Simulation summary

monoclinic Cu2ZnSnSeSTe2 (space group Cm) by r2SCAN → density of states within about 0.2 eV of the Fermi level 0.076 states/eV per atom